First-principles data

## Mo(CO)5 + CH3CH2I → Mo(C2H5)I(CO)5 (gas phase, oxidative addition)
ωB97X-D3(BJ) results
remark: a species has a lower, rearranged form
reaction entropy at 298 K and 1 bar: -166.7 J/(mol K)
zero-point contribution to the reaction enthalpy: 2.7 kJ/mol

## reaction of Al(CH3)3 with HI to form Al(CH3)2I and CH4 in the gas phase
ωB97X-D3(BJ) results
reaction entropy at 298 K and 1 bar: -5.3 J/(mol K)
zero-point contribution to the reaction enthalpy: 14.3 kJ/mol